Computed values

tungsten monohydride (WH) in P6_3/mmc, No. 194 was studied in PBEsol (remark: without LO-TO splitting), where its maximum zone-center phonon frequency (no LO-TO splitting) equals 1053 cm^-1.
Hg3ZnTe4 in R3m, No. 160 was studied in PBEsol (remark: without LO-TO splitting), where its maximum zone-center phonon frequency (no LO-TO splitting) equals 177 cm^-1.